{"compound": "AlGaN2", "space_group": "Cm", "system": "neutral gallium vacancy (site 1 of 3), pure-element reservoirs, 36-atom supercell", "method": "PBEsol", "ΔEf [eV]": 7.67}
{"compound": "N2TiZr", "space_group": "R-3m", "system": "neutral antisite titanium on the zirconium sublattice, pure-element reservoirs, 28-atom supercell", "method": "PBE", "ΔEf [eV]": 0.10}
{"compound": "NbSe8W3", "space_group": "Pmm2", "system": "neutral tungsten vacancy (site 3 of 3), pure-element reservoirs, 24-atom supercell", "method": "rev-vdW-DF2", "ΔEf [eV]": 3.44}
{"compound": "vacancy-ordered double perovskite rubidium hexachloroplatinate(IV)", "space_group": "Fm-3m", "system": "neutral platinum vacancy, pure-element reservoirs, 36-atom supercell", "method": "PBEsol", "ΔEf [eV]": 5.46}